First-principles data

aqueous [Fe(C4H5NO2)(OH)(H2O)4]²⁺, octahedral, sextet, ligand bound by 1 carbonyl O, protonated at amide N; ligand, in any protonation state: succinimidate by B3LYP-D4/C-PCM with no outer waters => bond length from Fe to the ligand's carbonyl O 2.053 Å, iron–hydroxide bond length 1.839 Å, shortest Fe–O_w bond distance 2.086 Å, length of the longest iron–water bond 2.141 Å